Formula	Symmetry	Case	Theory	Remark	Result
intermetallic CaAg$_2$	Imma, No. 74	-	r2SCAN+SOC	not checked against measurements	G/A (ballistic) across (111) 0.525 ×10¹⁵ S/m²; average Sharvin conductance per unit area over all plane orientations 0.489 ×10¹⁵ S/m²
WNi4	I4/m	-	DFT-HSE06	not checked against measurements; this method has a lower state, which isn't used	G/A (ballistic) across (001) 0.798 ×10¹⁵ S/m²; G/A (ballistic) across (100) 0.515 ×10¹⁵ S/m²; G/A (ballistic) across (110) 0.517 ×10¹⁵ S/m²; G/A (ballistic) across (101) 0.744 ×10¹⁵ S/m²; G/A (ballistic) across (111) 0.714 ×10¹⁵ S/m²; average Sharvin conductance per unit area over all plane orientations 0.630 ×10¹⁵ S/m²
Lu7Pd2Te2	Imm2	r2SCAN structure, axes a < c < b	DFT-r2SCAN	-	G/A (ballistic) across (001) 0.134 ×10¹⁵ S/m²; G/A (ballistic) across (100) 0.458 ×10¹⁵ S/m²; G/A (ballistic) across (010) 0.107 ×10¹⁵ S/m²; G/A (ballistic) across (110) 0.444 ×10¹⁵ S/m²; G/A (ballistic) across (101) 0.426 ×10¹⁵ S/m²; G/A (ballistic) across (011) 0.131 ×10¹⁵ S/m²
LiRh3	Imm2	-	LAK	not checked against measurements	G/A (ballistic) across (111) 1.32 ×10¹⁵ S/m²; average Sharvin conductance per unit area over all plane orientations 1.16 ×10¹⁵ S/m²